DFT results

crystal, space group, case, theory, remark, log10 of the sulfur solubility (atoms per host atom) at 100 °C, log10 of the sulfur solubility (atoms per host atom) at 400 °C, log10 of the sulfur solubility (atoms per host atom) at 800 °C
Cu, "Fm-3m, #225", "S bound to a monovacancy, vacancies in equilibrium, under 1 bar each of H2S and H2, if no compound forms", PBEsol on rescaled r2SCAN geometries, not checked against measurements, -11.2, -6.8, -4.6